DFT results

Formula; Symmetry; Theory; Remark; Mixing enthalpy with respect to Ibam SiS2 and Ibam SiTe2 [meV/atom]
Si2TeS3; Cm; rVV10; doubtful: the cell and its end members may not have kept one structure; 26.80